- (010) 180° domain wall in orthorhombic Pca21 Hf₀.₅Zr₀.₅O₂, with the tetragonal pattern kept and the polar layers shifted by half a cell, cations ordered in planes that alternate along c, at +1% biaxial strain across the polar axis: HSE06 on r²SCAN+rVV10 geometries (remark: not checked against measurements) barrier for the whole wall to move one step (with oxygen staying in its cation tetrahedron) 11.6 mJ/m²
- bare monoclinic ZrO2(-111), surface O atom (bonded to 2 Zr, and to Si of the adsorbate; 0.1 Å above the adsorbate-free surface's top heavy atom) beside reacted SiMeCl3 (split into CH3Cl2Si (on O and Zr) and Cl (on Zr)), coverage 0.75 per nm²: r²SCAN+rVV10 (remark: other products may be lower) shortest bond length O-Zr 2.21 Å, longest bond length O-Zr 2.29 Å, bond length O-Si (to the adsorbate) 1.60 Å
- a-InGaO (In:Ga = 1:2), O atom (bonded to 2 In and 2 Ga at 1.85 to 2.37 Å), defect-free, melt-quenched sample 3: LAK on r²SCAN geometries (remark: such values missed their lab check; a learned potential made the glass; the sign means little, as η is near 1) quadrupole coupling C_Q of ¹⁷O 1.63 MHz
- bare tetragonal SrTiO3(001), SrO-ended, ordered monolayer of the sulfonic acid C8H18O3S (R-SO3H → RSO3* + H*, R = octyl, H* on a surface anion), molecules packed at 4.95 per nm², 3 to a cell: r²SCAN+rVV10 on rev-vdW-DF2 geometries (remark: this kind of calculation missed its lab check; such changes were mostly too negative) change in work function on coating (the step in the vacuum level, with no band bending) 2.16 eV
- HF₂⁻-mediated Si–N bond breaking in the Si(NH₂)₃-NH₂ cluster model of silicon nitride in water, no extra explicit H2O, [etchant] = 1 M, associative mechanism: r²SCAN-D4/SMD//B3LYP-D4 (remark: this method missed its lab check; with so few waters the barrier may be far off; ωB97M-V's Si-N barriers are far below those from measured etch rates) Gibbs energy barrier at 25 °C (largest rise from the reactants or any minimum reached first) 66.6 kJ/mol, log10 of the Eyring rate per bond in s⁻¹ (25 °C, 1 mol/L of etchant) 1.1
- SiO₂ on strained Si₀.₅Ge₀.₅(001) lattice-matched in plane to Si, Si dangling bond (backed by two Si and one Ge, a centre of the Pb family) (charge -1; 0.7 Å into the Si0.5Ge0.5 from the interface; nearest its centre are Si at 0.0 Å, Si at 2.3 Å and Si at 2.3 Å) in a stack: PBEsol on HSE06 geometries (remark: atoms' shifts narrowly missed their lab check; one small model of the interface; the alloy is an ordered stand-in) initial-state Si 2p binding-energy shift caused by the defect (one atom 4.1 Å from the defect's centre, the lower in value of 2 sorts there) -0.38 eV, initial-state Si 2p binding-energy shift caused by the defect (one atom 4.1 Å from the defect's centre, the higher in value of 2 sorts there) -0.26 eV, initial-state Si 2p binding-energy shift caused by the defect (one atom 4.2 Å from the defect's centre) -0.32 eV, initial-state Ge 2p binding-energy shift caused by the defect (one atom 4.2 Å from the defect's centre) -0.35 eV
- V_As–O complex near the interface of Al₂O₃ with Ga-terminated GaAs(001), distance into GaAs from interface 1: 1.7 Å (upper cation-terminated (001) face of GaAs, Al₂O₃ overlayer): HISS (remark: one site in one model; shallow levels aren't counted) stable charge with the Fermi level at the VBM of GaAs 1 e, stable charge with the Fermi level at the CBM of GaAs -1 e
- amorphous In-Ga-Zn oxide (In:Ga:Zn = 1:3:6), O atom (neighbours Ga at 1.84 Å (which has 4 O), Zn at 1.96 Å (4 O), In at 2.16 Å (5 O)), defect-free, quenched sample 7, 1 eV broadening, energy scale calibrated to ZnO's measured peak: r²SCAN with half a core hole (remark: such values missed their lab check; a learned potential made the glass) onset of the O K-edge absorption (where the cross-section reaches 0.25 Mb) 531.95 eV, centroid of the O K-edge absorption (over 528 to 548 eV) 538.55 eV, peak energy of the O K-edge absorption (1st of 2 peaks) 534.5 eV, peak energy of the O K-edge absorption (2nd of 2 peaks) 536.9 eV
- isolated Sb adatom at a close-packed step edge of Ag(100): transition-state theory on PBEsol with r²SCAN+rVV10's prefactor (remark: the same calculation in r2SCAN+rVV10 missed its lab check on barriers; the prefactor is assumed, and may be tenfold off) rate per path of descending the step by exchange (25 °C) 510 s⁻¹, rate per path of descending the step by exchange (100 °C) 44000 s⁻¹, rate per path of descending the step by exchange (250 °C) 7.2e+06 s⁻¹, rate per path of descending the step by exchange (400 °C) 1.2e+08 s⁻¹
- interstitial H near the interface of orthorhombic Hf0.5Zr0.5O2(100) on amorphous SiO2, 1.8 Å into the amorphous SiO2 from interface 1, bonded to 1 O at charge +1, bonded to 1 Si at charge -1: hybrid DFT (HSE06) (remark: one site in one model; a metastable level; the H stays a proton, with its electrons on the stack's own atoms; its depth differs with its charge; this method missed its lab check) transition level above valence band of orthorhombic Hf0.5Zr0.5O2 (+1/0) 5.51 eV, transition level below conduction band of orthorhombic Hf0.5Zr0.5O2 (+1/0) 0.06 eV, transition level above valence band of amorphous SiO2 (+1/0) 6.03 eV, transition level below conduction band of amorphous SiO2 (+1/0) 1.44 eV, transition level above valence band of orthorhombic Hf0.5Zr0.5O2 (0/-1) 2.67 eV, transition level below conduction band of orthorhombic Hf0.5Zr0.5O2 (0/-1) 2.89 eV
- unsupported 6-cation-layer (100) slab cleaved from ferroelectric o-ZrO₂ (Pca21), c is the polar axis, 1×2 cell, bare, 1 Zn substituting Zr plus 1 missing O per 51 Å² cell, in the film's middle layers: one-shot HSE06 on r²SCAN+rVV10 orbitals and geometries (remark: not checked against measurements; the doped film is only metastable; includes a rearrangement of a face) solution energy (taking up wurtzite ZnO and giving off monoclinic ZrO2) 1.612 eV per Zn
- ordered Hf₀.₅Zr₀.₅O₂ (Pc), La–Al defect pair (La_Hf–Al_Zr), polar orthorhombic phase, Hf and Zr in alternate (001) planes, charge -1, spin 1/2, about C1 symmetry, nucleus: Hf with 7 O at 2.05 to 2.27 Å, 2.11 Å from the atom with the most spin: r²SCAN on HSE06 geometries (remark: this charge is never the stable one; the isotropic part lacks core polarization) isotropic ¹⁷⁷Hf hyperfine coupling a -20.8 MHz, axial ¹⁷⁷Hf hyperfine coupling b (A∥ = a + 2b) 0.42 MHz
- alpha-aluminium oxide (R3̄c), Mg–Ca defect pair (Mg_Al–Ca_Al), most stable geometry for each charge state: DFT (r2SCAN) (remark: not checked against measurements) relaxation volume (charge -1, Fermi level at the valence band top) 16.3 Å³, relaxation volume (charge -1, Fermi level at the conduction band bottom) 8.3 Å³
- bare AlN (112̄0) surface, neutral Be atom on Al's site, in-plane supercell area of 1.07 nm²: HSE06-D3(BJ)//r²SCAN+rVV10 (remark: r2SCAN+rVV10 missed its lab check; includes a rearrangement of the surface) segregation energy from the fifth atomic layer to the top atomic layer (negative if favourable) -1.53 eV, segregation energy from the fifth atomic layer to the second atomic layer (negative if favourable) -0.47 eV, segregation energy from the fifth atomic layer to the fourth atomic layer (negative if favourable) -0.11 eV
- Hf on Si's site near the interface of monoclinic HfO2(001) on amorphous SiO2, 1.6 Å into the amorphous SiO2 from interface 2, at a site bonded to 4 O: hybrid DFT (HSE06) (remark: one site in one model) net spin moment (charge state -2) 0.00 μB, length of the Hf atom's shortest bond, to O (charge state -2) 1.902 Å, intrinsic atomic orbital (IAO) charge of the Hf atom (charge state -2) 1.58 e
- clean Si₀.₅Ge₀.₅(100)-p(2×2) with buckled dimers, surface Si atom (bonded to Si and 2 Ge, and to C of the adsorbate; 0.7 Å below the adsorbate-free surface's top heavy atom) beside intact adsorbed CO, adsorbate coverage of 0.82 per nm²: HSE06 ΔSCF on r²SCAN+rVV10 geometries (remark: one random arrangement of the alloy) core-level Si 2p3/2 binding energy (from the vacuum level of the adsorbate-free surface, calibrated to one measured line) 104.90 eV, core-level Si 2p3/2 binding-energy shift (relative to the substrate's own line) 0.67 eV